DFT results

According to r2SCAN, Mg3Y3Zn2Al in P-62m, #189 has a heat of formation of -0.31 eV per atom.
At the LDA level, Sc5SiSe2S2 in C2/m, #12 shows a heat of formation of -1.80 eV per atom.
According to PET-OMat-S (machine-learned potential), Ca4Au3Bi in R-3m, #166 has a heat of formation of -0.80 eV per atom.
According to r2SCAN, Mg2LaPrPt2In6 in Pmm2, #25 (remark: doubtful: it includes the strain energy of another functional's geometry) has a heat of formation of -0.74 eV per atom.
According to PBEsol, K3NbO2S2 in Fmm2, #42 has a heat of formation of -1.77 eV per atom.
At the HSE06 level, LaNi2SbN in Cmcm, #63 shows a heat of formation of -0.67 eV per atom.
At the r2SCAN level, HfZr3Ir4Sn4 in Pm, #6 shows a heat of formation of -0.66 eV per atom.
At the r2SCAN level, Ga4NAs2Sb in I-42m, #121 shows a heat of formation of -0.30 eV per atom.
At the MS-PBEl level, ZrNb3Ru in R3m, #160 (remark: doubtful: it includes the strain energy of another functional's geometry) shows a heat of formation of -0.14 eV per atom.
At the vdW-DF2 level, monoclinic WO3 in P21/c, #14 (remark: doubtful: it includes the strain energy of another functional's geometry) shows a heat of formation of -2.47 eV per atom. When it is measured, the formation enthalpy is -842.7 kJ/mol (monoclinic, 298 K).
At the HSE06 level, Sr2CuO2ClI in I4mm, #107 (remark: doubtful: it includes the strain energy of another functional's geometry) shows a heat of formation of -1.97 eV per atom.
According to MACE-MPA-0 (machine-learned potential), Ti2PtAl3 in P63/mmc has a heat of formation of -0.71 eV per atom.
At the HSE06 level, Nb4AlB in P4/mcc, #124 (remark: doubtful: it includes the strain energy of another functional's geometry) shows a heat of formation of -0.46 eV per atom.
According to HSE06, tetragonal SrZrO3 has a heat of formation of -3.46 eV per atom. When SrZrO3 (Pnma) is measured, the formation enthalpy is -1767.3 kJ/mol (298 K).
At the PET-OMat-S (machine-learned potential) level, Pd4SeS7 in P3m1, #156 (remark: doubtful: it includes the strain energy of another functional's geometry) shows a heat of formation of -0.18 eV per atom.
According to PET-MAD-S 1.6 (machine-learned potential), Al5PAsSb3 in Imm2, #44 has a heat of formation of -0.38 eV per atom.
According to rSCAN, CsRbH2BrCl3 in C2 (remark: doubtful: it includes the strain energy of another functional's geometry) has a heat of formation of -1.40 eV per atom.
According to HSE06, W2IrRh in P4/mmm, #123 (remark: doubtful: it includes the strain energy of another functional's geometry) has a heat of formation of -0.27 eV per atom.
According to r2SCAN+D3(BJ)-ATM, Ta2Ir2AlSb in I-42d, #122 has a heat of formation of -0.70 eV per atom.
At the r2SCAN+rVV10 level, Ni3Cu5In4 in P-3m1, #164 shows a heat of formation of -0.01 eV per atom.
At the r2SCAN level, Ca4PS2Cl in I4/mmm, #139 shows a heat of formation of -2.19 eV per atom.
At the SOGGA level, W2S5O in I4/mmm, #139 shows a heat of formation of -0.30 eV per atom.
At the MACE-MPA-0 (machine-learned potential) level, Pt2Au3Ag2 in C2/m, #12 shows a heat of formation of -0.02 eV per atom.
At the r2SCAN level, MgBePb2P4 in I-4, #82 shows a heat of formation of -0.14 eV per atom.